Simulation summary

| Formula | Space group | Case | Method | Remark | Result |
|---|---|---|---|---|---|
| E-phase TiNiSi (100) surface | - | 9.2 Å thick film | PBEsol | - | density of states within about 0.2 eV of the Fermi level 0.687 states/eV per atom |
| BiFeO3 (11-20) surface | R3c, #161 | 8.2 Å thick film | PBEsol | not the ground state | density of states within about 0.2 eV of the Fermi level 0.533 states/eV per atom; spin polarisation near the Fermi level -73.17 % |
| YRu2Si2 | I4/mmm | (100) surface, 8.3 Å film | PBE | - | density of states within about 0.2 eV of the Fermi level 0.700 states/eV per atom |
| AuCuSb (010) surface | Pmm2, #25 | 6.3 Å thick film | PBEsol | - | density of states within about 0.2 eV of the Fermi level 0.454 states/eV per atom |
| tetragonal WSi2 (110) surface | I4/mmm, #139 | 4.5 Å thick film | AM05 | - | density of states within about 0.2 eV of the Fermi level 0.678 states/eV per atom |
| W | - | thin film exposing the (110) face, ca. 9 Å thick, outermost tungsten exchanged for indium | LDA | - | density of states within about 0.2 eV of the Fermi level 0.813 states/eV per atom |
| MnFeNi2 | I-4m2 | (100) surface, 3.6 Å film | LDA | - | density of states within about 0.2 eV of the Fermi level 1.042 states/eV per atom; spin polarisation near the Fermi level -62.58 %; largest spin moment on one atom 4.282 μB |
| TaS2 | R-3m | - | PBE+D3(BJ) | - | density of states within about 0.2 eV of the Fermi level 0.479 states/eV per atom; mean Fermi velocity 5.385 10⁵ m/s |